DFT results

Ba2SiSe4 (P21/m), P on Si's site; DD-RSH-CAM; transition level above valence band (+1/-1): 2.29 eV; transition level below conduction band (+1/-1): 1.53 eV
Ag2BeSiS4 (I-4), Be vacancy; HSE06 (remark: further charges may be stable); transition level above valence band (+2/0): 0.28 eV; transition level below conduction band (+2/0): 3.10 eV; transition level above valence band (0/-1): 0.59 eV; transition level below conduction band (0/-1): 2.79 eV; transition level above valence band (-1/-2): 0.91 eV; transition level below conduction band (-1/-2): 2.47 eV
In4Bi3S10 (No. 2), Cl on the S site (Cl_S), site 2i at 0.38 0.46 0.67; r2SCAN with HSE06 band edges (remark: further charges may be stable); transition level above valence band (+1/0): 1.58 eV; transition level below conduction band (+1/0): 0.00 eV
BiYO4 (No. 13), interstitial O (O_i); r2SCAN with HSE06 band edges; transition level above valence band (+2/0): 1.23 eV; transition level below conduction band (+2/0): 0.93 eV
K2LiAlP2 (Ibam), C on P's site; r2SCAN with HSE06 band edges; transition level above valence band (+1/0): 0.23 eV; transition level below conduction band (+1/0): 2.41 eV; transition level above valence band (0/-1): 1.12 eV; transition level below conduction band (0/-1): 1.53 eV
Al2Cu2Te3Se (No. 5), Mg on the Al site (Mg_Al); r2SCAN+rVV10 with HSE06 band edges; transition level above valence band (0/-1): 0.06 eV; transition level below conduction band (0/-1): 1.99 eV
cubic calcium fluoride, vacancy–Y defect pair (V_F–Y_Ca); HSE06; transition level above valence band (+2/+1): 6.99 eV; transition level below conduction band (+2/+1): 2.46 eV; transition level above valence band (+1/0): 7.67 eV; transition level below conduction band (+1/0): 1.79 eV; transition level above valence band (0/-1): 9.14 eV; transition level below conduction band (0/-1): 0.31 eV
Y2TeSe2 (No. 71), interstitial Y (Y_i); HSE06; transition level above valence band (+3/+2): 1.60 eV; transition level below conduction band (+3/+2): 0.54 eV
zinc-blende gallium arsenide (No. 216), interstitial Mg (Mg_i); HSE06; transition level above valence band (+2/+1): 1.33 eV; transition level below conduction band (+2/+1): 0.02 eV; transition level below conduction band (+1/0): 0.00 eV
monoclinic zirconia, vacancy–Ca defect pair (V_O–Ca_Zr); r2SCAN; transition level above valence band (0/-1): 3.43 eV; transition level above valence band (-1/-2): 4.11 eV
Ga3ScN4 (No. 8), vanadium on the Sc site; r2SCAN with HSE06 band edges (remark: further charges may be stable); transition level above valence band (+2/+1): 1.83 eV; transition level below conduction band (+2/+1): 1.55 eV; transition level above valence band (+1/0): 2.65 eV; transition level below conduction band (+1/0): 0.74 eV
hexagonal gallium nitride, F–Ca defect pair (F_N–Ca_Ga); r2SCAN; transition level above valence band (+1/-1): 2.52 eV
rhombohedral LaOF (R-3m), F vacancy; DD-RSH-CAM; transition level above valence band (+1/0): 5.52 eV; transition level below conduction band (+1/0): 2.02 eV; transition level above valence band (0/-1): 6.49 eV; transition level below conduction band (0/-1): 1.05 eV
Zn3MgSe4 (No. 121), N on the Se site (N_Se); r2SCAN with HSE06 band edges (remark: further charges may be stable); transition level above valence band (0/-1): 0.20 eV; transition level below conduction band (0/-1): 2.48 eV
BeCdSe2 (No. 33), Cd-on-Se antisite (Cd_Se), site 4a at 0.05 0.6 0.66; r2SCAN with HSE06 band edges; transition level above valence band (+2/+1): 1.58 eV; transition level below conduction band (+2/+1): 1.24 eV; transition level above valence band (+1/0): 1.91 eV; transition level below conduction band (+1/0): 0.90 eV; transition level above valence band (0/-1): 2.50 eV; transition level below conduction band (0/-1): 0.32 eV
InCdAgS3 (No. 8), Ag monovacancy (V_Ag); DD-RSH-CAM; transition level above valence band (+1/-1): 0.48 eV; transition level below conduction band (+1/-1): 1.24 eV